Calculated properties

Formula, Symmetry, System, Theory, Remark, Result
(001)-oriented rocksalt titanium carbide surface, Fm-3m, 6.4 Å film, DFT-LDA, -, density of states within about 0.2 eV of the Fermi energy 0.201 states/eV per atom
(100)-oriented MnP-type nickel monosilicide surface, -, 10.4 Å film, DFT (PBEsol), -, density of states within about 0.2 eV of the Fermi energy 0.398 states/eV per atom
ZrTiNbN3 (zirconium titanium niobium nitride), Imm2, "(010) slab, 8.8 Å film", DFT (PBE), -, density of states within about 0.2 eV of the Fermi energy 0.394 states/eV per atom
MoReSe4 (molybdenum rhenium selenide), Cm, "ultrathin sheet, 1 layer", r2SCAN meta-GGA, -, density of states within about 0.2 eV of the Fermi energy 0.398 states/eV per atom
(100)-oriented palladium disulfide surface, Pbca, 8.3 Å film, DFT-LDA, -, density of states within about 0.2 eV of the Fermi energy 0.278 states/eV per atom
(010)-oriented ordered WGe0.5Si1.5 surface, Amm2, 9.2 Å film, DFT (PBE), doubtful, density of states within about 0.2 eV of the Fermi energy 0.505 states/eV per atom
tungsten phosphide, -, "(100) surface slab, about 9 Å thick", r2SCAN meta-GGA, -, density of states within about 0.2 eV of the Fermi energy 0.519 states/eV per atom
(11-20)-oriented L11 CuNi surface, R-3m, 8.7 Å film, DFT (PBE), -, density of states within about 0.2 eV of the Fermi energy 1.157 states/eV per atom
Ti2GaSi, Pmc21, -, DFT (PBE), -, density of states within about 0.2 eV of the Fermi energy 0.687 states/eV per atom
CdPb, R-3m, -, DFT (PBEsol), -, density of states within about 0.2 eV of the Fermi energy 0.433 states/eV per atom
RhIrO4 (rhodium iridium oxide), Cmmm, -, revPBE, -, density of states within about 0.2 eV of the Fermi energy 0.548 states/eV per atom
CoNiAs2 (cobalt nickel arsenide), Pnnm, "(001) slab, 12.7 Å film", DFT (PBEsol), -, density of states within about 0.2 eV of the Fermi energy 0.633 states/eV per atom
Zr3Al, -, "(111) film, about 8 Å thick, with Cd for the outermost Al", DFT (PBE), -, density of states within about 0.2 eV of the Fermi energy 1.455 states/eV per atom
(100)-oriented ordered TiGe0.5Si1.5 surface, C2, 6.4 Å film, DFT (PBE), -, density of states within about 0.2 eV of the Fermi energy 0.656 states/eV per atom
MoNiSi (molybdenum nickel silicide), F-43m, "(110) slab, 3.9 Å film", DFT (PBEsol), doubtful, density of states within about 0.2 eV of the Fermi energy 0.677 states/eV per atom
rocksalt tin carbide, -, -, DFT (PBEsol), -, density of states within about 0.2 eV of the Fermi energy 0.413 states/eV per atom; mean Fermi velocity ⟨vF⟩ 6.672 10⁵ m/s
ZnAg3, P63/mmc, -, WC, -, density of states within about 0.2 eV of the Fermi energy 0.264 states/eV per atom
(11-20)-oriented L11 PdPt surface, -, 5.6 Å film, DFT-LDA, -, density of states within about 0.2 eV of the Fermi energy 2.039 states/eV per atom
(111)-oriented tantalum surface, Im-3m, 13.3 Å film, DFT-LDA, -, density of states within about 0.2 eV of the Fermi energy 1.295 states/eV per atom
(010)-oriented intermetallic PdAg2ZnAl4 surface, Amm2, 7.4 Å film, DFT (PBE), -, density of states within about 0.2 eV of the Fermi energy 0.316 states/eV per atom
Heusler Co2FeSi, -, -, DFT (PBE), doubtful, density of states within about 0.2 eV of the Fermi energy 0.792 states/eV per atom; spin polarization near the Fermi level -53.34 %
CdI2-type vanadium ditelluride, -, "ultrathin sheet, 1 layer", DFT-LDA, -, density of states within about 0.2 eV of the Fermi energy 0.655 states/eV per atom; spin polarization near the Fermi level -19.12 %; maximum site-projected spin moment 0.836 μ_B
(10-10)-oriented COY2 surface, R-3m, 4.0 Å film, r2SCAN meta-GGA, -, density of states within about 0.2 eV of the Fermi energy 0.377 states/eV per atom
PdNiGe, P4/nmm, "(100) surface, 7.3 Å film", DFT (PBE), -, density of states within about 0.2 eV of the Fermi energy 0.466 states/eV per atom
(100)-oriented intermetallic AuGa surface, Pnma, 12.4 Å film, r2SCAN meta-GGA, -, density of states within about 0.2 eV of the Fermi energy 0.302 states/eV per atom
Li2AuNiO4, I-4m2, -, PW91, -, density of states within about 0.2 eV of the Fermi energy 0.300 states/eV per atom
(001)-oriented rocksalt lanthanum antimonide surface, -, 6.5 Å film, DFT (PBEsol), doubtful, density of states within about 0.2 eV of the Fermi energy 0.072 states/eV per atom
LiGaGe (lithium gallium germanide), P63mc, "(11-20) slab, 8.4 Å film", SCAN, doubtful, density of states within about 0.2 eV of the Fermi energy 0.095 states/eV per atom
PbSiGe2, Pmn21, "(100) surface, 10.5 Å film", r2SCAN+SOC, doubtful, density of states within about 0.2 eV of the Fermi energy 0.111 states/eV per atom
(001)-oriented intermetallic Ni3Al4 surface, C2/m, 13.6 Å film, DFT (PBE), doubtful, density of states within about 0.2 eV of the Fermi energy 0.504 states/eV per atom
(100)-oriented intermetallic NiAg2Cu3 surface, C2/m, 15.9 Å film, DFT (PBEsol), -, density of states within about 0.2 eV of the Fermi energy 0.477 states/eV per atom
(010)-oriented molybdenum diphosphide surface, Cmc21, 22.5 Å film, DFT (PBEsol), -, density of states within about 0.2 eV of the Fermi energy 0.222 states/eV per atom